DFT results

NaInSi$_{2}$O$_{6}$ pyroxene; DFT (r2SCAN); root mean square displacement (RMSD) of Na along the crystallographic a axis at 298 K: 0.171 Å; root mean square displacement (RMSD) of Na along the crystallographic b axis at 298 K: 0.112 Å; rms vibrational amplitude of sodium in the c direction at 298 K: 0.124 Å; root mean square displacement (RMSD) of In along the crystallographic a axis at 298 K: 0.067 Å; root mean square displacement (RMSD) of In along the crystallographic b axis at 298 K: 0.069 Å; rms vibrational amplitude of indium in the c direction at 298 K: 0.065 Å
scheelite-type UGeO$_{4}$; r²SCAN+U; rms vibrational amplitude of uranium in the c direction at 298 K: 0.062 Å; U RMS displacement ⊥ c at 298 K: 0.060 Å; rms vibrational amplitude of germanium in the c direction at 298 K: 0.068 Å; Ge RMS displacement ⊥ c at 298 K: 0.056 Å; rms vibrational amplitude of oxygen in the c direction at 298 K: 0.083 Å; O RMS displacement ⊥ c at 298 K: 0.079 Å
rhombohedral KRhF$_{6}$ (space group R$\bar{3}$, rhombohedral); DFT (r2SCAN); rms vibrational amplitude of potassium in the c direction at 298 K: 0.158 Å; K RMS displacement ⊥ c at 298 K: 0.187 Å; rms vibrational amplitude of rhodium in the c direction at 298 K: 0.131 Å; Rh RMS displacement ⊥ c at 298 K: 0.135 Å; rms vibrational amplitude of fluorine in the c direction at 298 K: 0.196 Å; F RMS displacement ⊥ c at 298 K: 0.178 Å
double perovskite Sr$_{2}$ScTaO$_{6}$ (space group P2$_{1}$/c, monoclinic); DFT (r2SCAN); root mean square displacement (RMSD) of Sr along the crystallographic a axis at 298 K: 0.083 Å; root mean square displacement (RMSD) of Sr along the crystallographic b axis at 298 K: 0.090 Å; rms vibrational amplitude of strontium in the c direction at 298 K: 0.084 Å; root mean square displacement (RMSD) of Sc along the crystallographic a axis at 298 K: 0.061 Å; root mean square displacement (RMSD) of Sc along the crystallographic b axis at 298 K: 0.060 Å; rms vibrational amplitude of scandium in the c direction at 298 K: 0.061 Å
trigonal HfSeS (space group P3m1, trigonal); r²SCAN+rVV10; rms vibrational amplitude of hafnium in the c direction at 298 K: 0.120 Å; Hf RMS displacement ⊥ c at 298 K: 0.078 Å; rms vibrational amplitude of selenium in the c direction at 298 K: 0.098 Å; Se RMS displacement ⊥ c at 298 K: 0.086 Å; rms vibrational amplitude of sulfur in the c direction at 298 K: 0.100 Å; S RMS displacement ⊥ c at 298 K: 0.087 Å
orthorhombic scandium arsenate (space group Cmcm, orthorhombic); DFT (r2SCAN); root mean square displacement (RMSD) of Sc along the crystallographic a axis at 298 K: 0.084 Å; root mean square displacement (RMSD) of Sc along the crystallographic b axis at 298 K: 0.078 Å; rms vibrational amplitude of scandium in the c direction at 298 K: 0.070 Å; root mean square displacement (RMSD) of As along the crystallographic a axis at 298 K: 0.062 Å; root mean square displacement (RMSD) of As along the crystallographic b axis at 298 K: 0.068 Å; rms vibrational amplitude of arsenic in the c direction at 298 K: 0.076 Å
monoclinic Sr$_{2}$TmTaO$_{6}$ (space group P2$_{1}$/c, monoclinic); DFT (r2SCAN); root mean square displacement (RMSD) of Sr along the crystallographic a axis at 298 K: 0.084 Å; root mean square displacement (RMSD) of Sr along the crystallographic b axis at 298 K: 0.088 Å; rms vibrational amplitude of strontium in the c direction at 298 K: 0.085 Å; root mean square displacement (RMSD) of Tm along the crystallographic a axis at 298 K: 0.060 Å; root mean square displacement (RMSD) of Tm along the crystallographic b axis at 298 K: 0.059 Å; rms vibrational amplitude of thulium in the c direction at 298 K: 0.060 Å
tetragonal ordered Ga$_{0.5}$Al$_{0.5}$Sb (space group I$\bar{4}$2d, tetragonal); r²SCAN+rVV10; rms vibrational amplitude of gallium in the c direction at 298 K: 0.106 Å; Ga RMS displacement ⊥ c at 298 K: 0.107 Å; rms vibrational amplitude of aluminum in the c direction at 298 K: 0.106 Å; Al RMS displacement ⊥ c at 298 K: 0.105 Å; rms vibrational amplitude of antimony in the c direction at 298 K: 0.098 Å; Sb RMS displacement ⊥ c at 298 K: 0.099 Å
hexagonal ScMn$_{6}$Ge$_{6}$ (space group P6/mmm, hexagonal); DFT (r2SCAN); rms vibrational amplitude of scandium in the c direction at 298 K: 0.074 Å; Sc RMS displacement ⊥ c at 298 K: 0.078 Å; rms vibrational amplitude of manganese in the c direction at 298 K: 0.064 Å; Mn RMS displacement ⊥ c at 298 K: 0.061 Å; rms vibrational amplitude of germanium in the c direction at 298 K: 0.060 Å; Ge RMS displacement ⊥ c at 298 K: 0.077 Å
monoclinic Ba$_{3}$B$_{2}$S$_{6}$ (space group C2/c, monoclinic); r²SCAN+rVV10; root mean square displacement (RMSD) of Ba along the crystallographic a axis at 298 K: 0.105 Å; root mean square displacement (RMSD) of Ba along the crystallographic b axis at 298 K: 0.112 Å; rms vibrational amplitude of barium in the c direction at 298 K: 0.109 Å; root mean square displacement (RMSD) of B along the crystallographic a axis at 298 K: 0.107 Å; root mean square displacement (RMSD) of B along the crystallographic b axis at 298 K: 0.103 Å; rms vibrational amplitude of boron in the c direction at 298 K: 0.106 Å
scheelite-type AgTcO4 (space group I41/a); DFT (r2SCAN); rms vibrational amplitude of silver in the c direction at 298 K: 0.132 Å; Ag RMS displacement ⊥ c at 298 K: 0.136 Å; rms vibrational amplitude of technetium in the c direction at 298 K: 0.122 Å; Tc RMS displacement ⊥ c at 298 K: 0.107 Å; rms vibrational amplitude of oxygen in the c direction at 298 K: 0.147 Å; O RMS displacement ⊥ c at 298 K: 0.133 Å
NASICON-type magnesium titanium phosphate; DFT (r2SCAN); rms vibrational amplitude of magnesium in the c direction at 298 K: 0.072 Å; Mg RMS displacement ⊥ c at 298 K: 0.098 Å; rms vibrational amplitude of titanium in the c direction at 298 K: 0.065 Å; Ti RMS displacement ⊥ c at 298 K: 0.067 Å; rms vibrational amplitude of phosphorus in the c direction at 298 K: 0.073 Å; P RMS displacement ⊥ c at 298 K: 0.063 Å